Calculated properties

| Formula | Symmetry | System | Theory | Remark | Electron affinity χ [eV] | lab value |
|---|---|---|---|---|---|---|
| Hg1 K2 O2 | I4/mmm | (100) facet, 3.9 Å film | HSE06@PBE | - | 0.82 | - |
| Pb4 S1 Se2 Te1 | Cm | sheet, 1 layer | WC | doubtful | 3.40 | - |
| wurtzite AlP | P63mc | (10-10) surface, 6.7 Å film | AM05 | - | 3.77 | - |
| As1 Ga3 Sb2 | P3m1 | (11-20) facet, 8.5 Å film | PBEsol | - | 4.01 | - |
| Al1 In3 P4 | P3m1 | (11-20) facet, 10.2 Å film | WC | - | 3.92 | - |
| iridarsenite (IrAs2) | P21/c | (010) surface, 12.2 Å film | PBE | - | 4.87 | - |
| Se1 Te1 W1 | P-3m1 | sheet, 2 layers | PBE | - | 3.99 | - |
| Ag3 Au1 S2 | R32 | (0001) facet, 8.2 Å film | LDA | - | 5.21 | - |
| B1 rubidium fluoride | - | (001) facet, 23.0 Å film | PBE+D3(BJ) | - | 0.80 | - |
| Ge2PBr | - | sheet | PBEsol | - | 4.41 | - |
| aluminum arsenide (AlAs) | - | (110) facet, 10.1 Å film | r²SCAN | - | 4.49 | AlAs (F-43m): electron affinity 3.5 eV (300 K) |
| Ge1 Si3 Sn2 | Imm2 | (100) facet, 6.2 Å film, hydrogen-capped | HSE06@PBE | - | 3.28 | - |
| Al2 N1 P1 | P3m1 | (11-20) facet, 5.2 Å film | HSE06 | - | 3.56 | - |
| rucklidgeite (PbBi2Te4) | R-3m | sheet, 2 layers | rev-vdW-DF2 | - | 4.60 | - |
| tetragonal germanium dioxide | - | (100) facet, 6.6 Å film | HSE06@PBE | - | 5.78 | - |
| GeSiO4 | P21/c | (010) surface, 8.7 Å film | PBE0+D3(BJ) | - | 4.73 | - |